formula	space group	case	method	remark	result
KScGeO4(010) surface	No. 62	-	r2SCAN+rVV10	may be polar	surface formation energy 0.81 J m⁻²
Sr2Ca3V3O13	No. 147	-	r2SCAN+U	-	V/N 14.1 Å3/atom
Lu2MgS4	No. 227	-	DFT-r2SCAN	-	density 5.08 g/cm3; E_hull (compound itself excluded from the hull) -13 meV per atom; cohesion energy 5.32 eV/atom
La2TeO6	No. 19	-	DFT-r2SCAN	-	V/N 15.1 Å3/atom
ordered As2Se1.5S1.5	No. 8	-	r2SCAN+rVV10	-	hydrogenic donor binding energy 2.1 meV; orbit radius of a donor electron in the hydrogenic model 67.0 Å; static permittivity ε_s in the screened Coulomb potential of a point charge 59.4
Ir2Be2Zn(110) surface	No. 139	-	RPBE	-	E_ads(C) from RPBE 1.83 eV
Mg10Ni3O16	No. 12	ion: Cu, by: interstitial, directions: 1	a learned potential (on structures that it relaxed and DFT didn't)	-	lowest barrier to long-range interstitial Cu migration from a machine-learned interatomic potential 2.85 eV
K6Ta4O13	No. 123	-	a calculation of effective masses (r2SCAN on HSE06's structure, without spin-orbit coupling)	or more	hole effective mass in the heaviest direction 50 m0
Ag2Ni2Mo3O12	No. 19	elements: metals	r2SCAN+U	-	minimum anti-site pair energy 0.35 eV
Sc2CoRu	Fm-3m	(111) surface	DFT-r2SCAN	-	electron work function 3.47 eV
ordered Mg0.25Zn0.75Te(110) surface	No. 121	-	HSE06, as a correction to r2SCAN+rVV10	-	ionization energy of the lowest-energy surface (HSE06) 5.83 eV; electron affinity (EA) from the HSE06 hybrid functional 3.38 eV
RaSn2Se5	P21/c	-	r2SCAN+rVV10	-	density 5.91 g/cm3; cohesion energy 3.61 eV/atom
Zn2Fe3(SeO4)6	No. 2	-	r2SCAN+U	-	V/N 16.2 Å3/atom
Sc7In3S12	No. 12	-	r2SCAN+rVV10	-	magnetic moment per atom 0.00 μB/atom
Si3N4	C2/m	-	a learned potential, on slabs that it relaxed and DFT didn't	-	area-weighted surface energy of the Wulff shape (MLIP-relaxed slabs, no DFT relaxation) 1.86 J m⁻²; area fraction of the dominant facet family in the Wulff shape (MLIP-relaxed slabs, no DFT relaxation) 50 %; equilibrium crystal shape (ECS) flatness (slabs relaxed by ML potential, not DFT) 2.09; Wulff shape elongation (MLIP-relaxed slabs, no DFT relaxation) 1.17; sphericity of the equilibrium crystal shape from slabs relaxed with a machine-learning potential rather than DFT 0.81
YZrGe2	No. 57	-	r2SCAN+rVV10	-	formation enthalpy -0.94 eV/atom
TaCo	No. 62	-	DFT-r2SCAN	-	V/N 14.2 Å3/atom
Li2Nd2Ge3(011) surface	No. 63	-	DFT-r2SCAN	-	surface formation energy 1.01 J m⁻²
SrIr4Sn6	No. 121	-	DFT-r2SCAN	-	K_0 128 GPa
Ni2SiP	P21/m	-	DFT-r2SCAN	-	formation enthalpy -0.43 eV/atom
SrHf2ZrN4	R-3m	-	DFT-r2SCAN	-	density 9.48 g/cm3; E_hull (compound itself excluded from the hull) 18 meV per atom; cohesion energy 6.70 eV/atom; N(E_F) 0.20 per eV per atom
Y11GeW12O48	No. 1	-	r2SCAN+U	the magnetic order is undecided	largest site-resolved magnetic moment 0.81 μ_B; saturation magnetisation μ_0M_s 0.01 T; energy change from FM to the most stable non-FM ordering -1 meV per magnetic atom
EuMg2Au4	No. 139	-	DFT-r2SCAN	-	formation enthalpy -0.69 eV/atom
HfTaPd6(20-21) surface	No. 194	-	DFT-r2SCAN	-	surface formation energy 1.98 J m⁻²